Simulation summary

At the DFT (PBEsol) level, Ga₂Sb [P6₃/mmc, no. 194] (-1.2% uniaxial strain parallel to [0001]) (remark: without LO-TO splitting) shows a highest Γ-point phonon frequency of 139 cm-1. At the TM level, MgSc₃O [Pm3̄m, no. 221] shows a density of states within about 0.2 eV of the Fermi energy of 0.537 states/eV per atom.